| compound | space group | theory | remark | E_mix (ref. Pd3Ag4 and Pd3Hg4, both Immm) [meV/atom] |
|---|---|---|---|---|
| Hg2Ag2Pd3 | C2/c, monoclinic | WC | doubtful: it includes the strain energy of another functional's geometry | -65.86 |
| Pd3AgHg3 | C2/m | r2SCAN | doubtful: the cell and its end members may not have kept one structure | -38.84 |